Simulation summary

Ba2 Cl2 Ni1 O10 Te4 (P1̄) | r2SCAN+rVV10 | maximum local spin moment 1.641 μ_B
Cr1 S3 Sb1 (001) (Pnma), thickness t = 18.8 Å | HSE | maximum local spin moment 3.010 μ_B
Ga1 Mn3 Pt12 (P4/mmm) | GGA-PBEsol | maximum local spin moment 3.736 μ_B
Au1 Fe2 Zr3 (101) (P4/mmm), thickness t = 5.9 Å | r²SCAN (remark: doubtful) | maximum local spin moment 1.952 μ_B
In2 Mn1 S6 Zr2 (010) (C2/m), thickness t = 5.4 Å | AM05 (remark: not the ground state) | maximum local spin moment 3.782 μ_B
Cl8 Mn3 Na2 (R3̄m) | TASK | maximum local spin moment 4.636 μ_B
NiCo2O4 (I41/amd), Pt substituting for Ni, 1 in 4 | r²SCAN | maximum local spin moment 1.570 μ_B
Cd1 Cl6 Cr1 Tl1 (P312) | DFT-LDA | maximum local spin moment 3.110 μ_B
Be1 Cr1 S7 Y3 (P6₃) | GGA-PBEsol (remark: not the ground state) | maximum local spin moment 2.667 μ_B
LaCrCl2F4 (I4/mmm) | r²SCAN | maximum local spin moment 2.539 μ_B
Ba1 Co1 O8 Te2 (100) (C2/m), thickness t = 4.2 Å | GGA-PBEsol | maximum local spin moment 0.490 μ_B
Cl3 Cu1 Fr1 (C2/c) | r²SCAN | maximum local spin moment 0.582 μ_B
Hf2NbCr2N5 (R3m) | HSE | maximum local spin moment 2.682 μ_B
Ce2 S3, (001) surface slab, roughly 8 angstroms thick | r²SCAN | maximum local spin moment 0.970 μ_B
HgRhF6 (R-3) | AK13 | maximum local spin moment 0.668 μ_B
Al5P2Sb3 (R3m), neutral Sb vacancy (site 1 of 3), 70-atom cell | HSE (remark: doubtful: the k-mesh, or the interpolation on it, may be too coarse) | maximum local spin moment 0.047 μ_B